DFT results

[ωB97X-D3(BJ)] bimolecular gas-phase exchange MoF5 + AlI3 → MoF4I + AlFI2: length of the newly formed Mo–I bond in the first product = 2.54 Å, Mo–I Mayer bond order in the first product (new bond) = 1.31, partial atomic charge (Hirshfeld) on Mo in product 1 = 0.90 e, new Al–F bond length in the second product = 1.64 Å, Mayer's bond order for the new aluminum-fluorine bond in the second-listed product = 1.14, Al Hirshfeld charge (product 2) = 0.50 e
[ωB97X-D3(BJ)] gas-phase protolysis MoHCp2I + HI → MoCp2I2 + H2: length of the newly formed Mo–I bond in the first product = 2.76 Å, Mo–I Mayer bond order in the first product (new bond) = 0.99, partial atomic charge (Hirshfeld) on Mo in product 1 = 0.42 e, distance between the two newly bonded H atoms in the second product = 0.76 Å, Mayer bond order (MBO) of the H–H bond formed in the second product = 1.00
[ωB97X-D3(BJ)] the transition state of the gas-phase ligand exchange MoO2I2 + BCl3 → MoO2ClI + BCl2I, singlet path, step 1 of 2: r_Mo–I (bond cleaved in the reaction) = 2.68 Å, Mayer bond order of the reaction's scissile Mo–I bond = 0.88, r_B–Cl (bond cleaved in the reaction) = 1.86 Å, Mayer bond order of the reaction's scissile B–Cl bond = 0.96, separation of the molybdenum and chlorine atoms between which the reaction forms a bond = 2.72 Å, Mayer bond order (MBO) of the Mo–Cl bond created during the reaction = 0.40
[ωB97X-D3(BJ)] exit-channel complex of the gas-phase MoI4 + SiCl3 → MoI3 + SiCl3I abstraction, spin-3/2 state: r_Mo–I (bond cleaved in the reaction) = 2.84 Å, Mayer bond order of the reaction's scissile Mo–I bond = 0.45, separation of the silicon and iodine atoms between which the reaction forms a bond = 2.41 Å, Mayer bond order (MBO) of the Si–I bond created during the reaction = 1.10